Computed values

DFT-r2SCAN gives ScZn11Al (space group C2/m) a smallest zinc–zinc separation d_min of 2.52 Å, a nearest-neighbour bond length d(Zn–Al) of 2.56 Å and a nearest-neighbour bond length d(Sc–Zn) of 3.04 Å.